a-GaZnO (Ga:Zn = 1:2), O atom (bonded to 2 Ga and 1 Zn at 1.82 to 1.95 Å), defect-free, melt-quenched sample 3 by HSE06 on r2SCAN geometries (remark: such values missed their lab check; a learned potential made the glass) → ¹⁷O quadrupole coupling constant (C_Q) 5.06 MHz
amorphous mixed oxide of indium, gallium and zinc in the atomic proportions 10:1:1, O atom (bonded to 3 In and 1 Ga; 2.94 Å from the defect) at an O vacancy holding two H (charge 0; as two H on metals; the missing O was bonded to 3 In and 1 Ga; nearest metals Ga at 1.8 Å, In at 2.3 Å, In at 2.4 Å, In at 2.5 Å and In at 3.6 Å) by HSE06 on r2SCAN geometries (remark: such values missed their lab check; a learned potential made the glass; includes a lasting rearrangement of the glass) → ¹⁷O quadrupole coupling constant (C_Q) -2.66 MHz
amorphous mixed oxide of indium, gallium and zinc in the atomic proportions 2:3:1, O atom (bonded to 1 In and 2 Ga; 3.70 Å from the defect) at interstitial H (charge -1; as a hydroxyl; nearest metals Ga at 2.3 Å, Ga at 2.4 Å, In at 2.7 Å, In at 2.8 Å and In at 3.0 Å) by LAK on r2SCAN geometries (remark: such values missed their lab check; a learned potential made the glass; metals trap two of the electrons, and in HSE06 such forms are almost never as stable as charge +1; includes a lasting rearrangement of the glass) → ¹⁷O quadrupole coupling constant (C_Q) 3.95 MHz
a-GaZnO (Ga:Zn = 5:1), O atom (bonded to 3 Ga at 1.79 to 1.99 Å), defect-free, melt-quenched sample 7 by r²SCAN (remark: such values missed their lab check; a learned potential made the glass) → ¹⁷O quadrupole coupling constant (C_Q) 5.10 MHz, quadrupolar asymmetry parameter η_Q 0.60
amorphous In-Ga-Zn oxide (In:Ga:Zn = 3:2:1), O atom (bonded to 1 In, 1 Ga and 2 Zn at 1.86 to 2.46 Å), defect-free, quenched sample 4 by r²SCAN (remark: such values missed their lab check; a learned potential made the glass) → ¹⁷O quadrupole coupling constant (C_Q) 3.90 MHz, quadrupolar asymmetry parameter η_Q 0.68
amorphous In-Zn oxide (In:Zn = 2:1), O atom (bonded to 4 In; 2.35 Å from the defect) at an O vacancy (charge 0; the missing O was bonded to 4 In; nearest metals In at 2.0 Å, In at 2.0 Å, In at 2.5 Å, In at 2.6 Å and In at 3.3 Å) by HSE06 on r2SCAN geometries (remark: such values missed their lab check; a learned potential made the glass; it may ionize in a larger cell; includes a lasting rearrangement of the glass) → ¹⁷O quadrupole coupling constant (C_Q) 2.48 MHz
amorphous mixed oxide of indium, gallium and zinc in the atomic proportions 2:1:2, O atom (bonded to 3 In and 1 Zn; 3.94 Å from the defect) at interstitial H (charge +1; as a hydroxyl; nearest metals In at 2.5 Å, In at 2.5 Å, In at 2.7 Å, Zn at 3.0 Å and In at 3.3 Å) by r²SCAN (remark: such values missed their lab check; a learned potential made the glass) → ¹⁷O quadrupole coupling constant (C_Q) 1.18 MHz, quadrupolar asymmetry parameter η_Q 0.57
a-InGaO (In:Ga = 1:2), O atom (bonded to 1 In and 2 Ga; 2.61 Å from the defect) at interstitial H (charge -1; as H on metal; nearest metals Ga at 1.7 Å, In at 2.1 Å, Ga at 2.5 Å, Ga at 3.1 Å and Ga at 3.4 Å) by LAK on r2SCAN geometries (remark: such values missed their lab check; a learned potential made the glass; usually not the lowest form at this charge) → ¹⁷O quadrupole coupling constant (C_Q) 5.00 MHz
a-InZnO (In:Zn = 1:1), O atom (bonded to 1 In and 4 Zn at 2.04 to 2.21 Å), defect-free, melt-quenched sample 5 by r²SCAN (remark: such values missed their lab check; a learned potential made the glass) → ¹⁷O quadrupole coupling constant (C_Q) 1.32 MHz, quadrupolar asymmetry parameter η_Q 0.24
a-InGaO (In:Ga = 3:1), O atom (bonded to 4 In; 3.50 Å from the defect) at an O vacancy (charge 0; the missing O was bonded to 4 In; nearest metals In at 1.7 Å, In at 2.3 Å, In at 2.6 Å, In at 2.7 Å and Ga at 2.9 Å) by r²SCAN (remark: such values missed their lab check; a learned potential made the glass; it may ionize in a larger cell) → ¹⁷O quadrupole coupling constant (C_Q) 1.00 MHz, quadrupolar asymmetry parameter η_Q 0.08
amorphous mixed oxide of indium, gallium and zinc in the atomic proportions 1:3:6, O atom (bonded to 1 Ga and 3 Zn; 3.25 Å from the defect) at an O vacancy (charge 0; the missing O was bonded to 2 Ga and 2 Zn; nearest metals Ga at 1.5 Å, Zn at 1.6 Å, Zn at 2.3 Å, Ga at 2.7 Å and Ga at 3.5 Å) by LAK on r2SCAN geometries (remark: such values missed their lab check; a learned potential made the glass) → ¹⁷O quadrupole coupling constant (C_Q) 3.78 MHz
amorphous InGaZnO4 with a low mass density of 5.53 g cm⁻³, O atom (bonded to 4 In; 2.54 Å from the defect) at an O vacancy (charge 0; the missing O was bonded to 2 In and 2 Ga; nearest metals Ga at 1.8 Å, In at 1.9 Å, Ga at 2.4 Å, In at 2.6 Å and Ga at 3.4 Å) by LAK on r2SCAN geometries (remark: such values missed their lab check; a learned potential made the glass) → ¹⁷O quadrupole coupling constant (C_Q) -1.67 MHz
amorphous mixed oxide of indium, gallium and zinc in the atomic proportions 3:1:2, O atom (bonded to 1 In and 2 Ga; 3.53 Å from the defect) at interstitial H (charge -1; as a hydroxyl; nearest metals Ga at 2.3 Å, Zn at 2.6 Å, In at 2.7 Å, Ga at 2.8 Å and In at 2.8 Å) by r²SCAN (remark: such values missed their lab check; a learned potential made the glass; it may ionize in a larger cell; metals trap two of the electrons, and in HSE06 such forms are almost never as stable as charge +1) → ¹⁷O quadrupole coupling constant (C_Q) 5.07 MHz, quadrupolar asymmetry parameter η_Q 0.83
a-InGaO (In:Ga = 2:1), O atom (bonded to 1 In and 2 Ga; 3.00 Å from the defect) at interstitial H (charge +1; as a hydroxyl; nearest metals In at 2.6 Å, In at 2.8 Å, In at 2.8 Å, Ga at 3.3 Å and In at 3.6 Å) by LAK on r2SCAN geometries (remark: such values missed their lab check; a learned potential made the glass) → ¹⁷O quadrupole coupling constant (C_Q) 4.57 MHz
a-InGaO (In:Ga = 1:5), O atom (bonded to 1 In and 2 Ga; 2.78 Å from the defect) at an O vacancy holding one H (charge -1; as H on metal; the missing O was bonded to 1 In and 2 Ga; nearest metals Ga at 1.7 Å, In at 1.8 Å, Ga at 2.2 Å, Ga at 3.2 Å and Ga at 3.3 Å) by HSE06 on r2SCAN geometries (remark: such values missed their lab check; a learned potential made the glass; metals trap two of the electrons, and in HSE06 such forms are almost never as stable as charge +1) → ¹⁷O quadrupole coupling constant (C_Q) 6.30 MHz
a-InZnO (In:Zn = 5:1), O atom (bonded to 3 In and 1 Zn; 3.41 Å from the defect) at an O vacancy holding two H (charge 0; as two H on metals; the missing O was bonded to 3 In; nearest metals In at 2.0 Å, In at 2.1 Å, In at 2.2 Å, In at 3.3 Å and Zn at 3.3 Å) by HSE06 on r2SCAN geometries (remark: such values missed their lab check; a learned potential made the glass) → ¹⁷O quadrupole coupling constant (C_Q) 2.29 MHz
non-crystalline Ga2O3, O atom (bonded to 3 Ga; 3.05 Å from the defect) at interstitial H (charge -1; as a hydroxyl; nearest metals Ga at 2.4 Å, Ga at 2.4 Å, Ga at 2.9 Å, Ga at 3.3 Å and Ga at 3.4 Å) by r²SCAN (remark: such values missed their lab check; a learned potential made the glass; metals trap two of the electrons; includes a lasting rearrangement of the glass) → ¹⁷O quadrupole coupling constant (C_Q) 5.59 MHz, quadrupolar asymmetry parameter η_Q 0.10
a-InZnO (In:Zn = 1:2), O atom (bonded to 1 In and 3 Zn at 1.94 to 2.24 Å), defect-free, melt-quenched sample 5 by r²SCAN (remark: such values missed their lab check; a learned potential made the glass) → ¹⁷O quadrupole coupling constant (C_Q) -1.49 MHz, quadrupolar asymmetry parameter η_Q 0.76
amorphous mixed oxide of indium, gallium and zinc in the atomic proportions 2:1:3, O atom (bonded to 1 In and 3 Zn at 1.94 to 2.19 Å), defect-free, melt-quenched sample 3 by r²SCAN (remark: such values missed their lab check; a learned potential made the glass) → ¹⁷O quadrupole coupling constant (C_Q) 1.42 MHz, quadrupolar asymmetry parameter η_Q 0.63
amorphous In-Zn oxide (In:Zn = 1:5), O atom (bonded to 2 In and 1 Zn; to 2 In and 2 Zn without the defect; 3.16 Å from the defect) at interstitial H (charge -1; as H on metal; nearest metals Zn at 1.7 Å, In at 1.9 Å, In at 2.8 Å, Zn at 2.8 Å and Zn at 2.9 Å) by LAK on r2SCAN geometries (remark: such values missed their lab check; a learned potential made the glass; usually not the lowest form at this charge) → ¹⁷O quadrupole coupling constant (C_Q) 2.15 MHz
non-crystalline In2O3, O atom (bonded to 4 In at 2.06 to 2.39 Å), defect-free, melt-quenched sample 6 by HSE06 on r2SCAN geometries (remark: such values missed their lab check; a learned potential made the glass) → ¹⁷O quadrupole coupling constant (C_Q) -1.81 MHz
a-GaZnO (Ga:Zn = 1:1), O atom (bonded to 2 Ga and 1 Zn; 3.68 Å from the defect) at interstitial H (charge +1; as a hydroxyl; nearest metals Ga at 2.4 Å, Ga at 2.4 Å, Zn at 2.5 Å, Zn at 2.6 Å and Zn at 2.9 Å) by LAK on r2SCAN geometries (remark: such values missed their lab check; a learned potential made the glass) → ¹⁷O quadrupole coupling constant (C_Q) 5.21 MHz
a-GaZnO (Ga:Zn = 1:5), O atom (bonded to 1 Ga and 2 Zn; to 1 Ga and 3 Zn without the defect; 2.87 Å from the defect) at an O vacancy (charge 0; the missing O was bonded to 1 Ga and 2 Zn; nearest metals Zn at 1.6 Å, Zn at 1.6 Å, Ga at 1.6 Å, Zn at 3.2 Å and Zn at 3.4 Å) by r²SCAN (remark: such values missed their lab check; a learned potential made the glass; the sign means little, as η is near 1) → ¹⁷O quadrupole coupling constant (C_Q) 4.59 MHz, quadrupolar asymmetry parameter η_Q 0.94
a-InGaO (In:Ga = 1:1), O atom (bonded to 3 In and 1 Ga; 3.77 Å from the defect) at an O vacancy holding one H (charge -1; as H on metal; the missing O was bonded to 1 In and 2 Ga; nearest metals Ga at 1.6 Å, Ga at 1.6 Å, In at 2.3 Å, In at 3.4 Å and Ga at 3.6 Å) by r²SCAN (remark: such values missed their lab check; a learned potential made the glass; metals trap two of the electrons, and in HSE06 such forms are almost never as stable as charge +1) → ¹⁷O quadrupole coupling constant (C_Q) -2.18 MHz, quadrupolar asymmetry parameter η_Q 0.21